Compound & System & Method & Remark & ¹¹⁵In nuclear quadrupole coupling constant (C_Q) [MHz] \\
\hline
amorphous form of InGaZnO₄ & In atom (bonded to 5 O; 2.78 Å from the defect) at an O vacancy (charge +2; the missing O was bonded to 2 In, 1 Ga and 1 Zn; nearest metals Ga at 2.1 Å, In at 2.4 Å, Zn at 2.6 Å, In at 2.8 Å and Zn at 3.2 Å) & LAK on r2SCAN geometries & such values missed their lab check, which had only other elements; a learned potential made the glass; includes a lasting rearrangement of the glass & 361 \\